α-Ga2O3, W replacing Ga, charge +3; HSE06; d(W–O) for the 3 closest O atoms 1.83 angstrom; W–O bond-stretching force constant (3 nearest O neighbours) 22.9 eV/Å²; d(W–O) for the 4th–6th nearest O atoms 2.02 angstrom; radial spring constant between tungsten and the 4th to 6th closest oxygen atoms 5.5 eV/Å²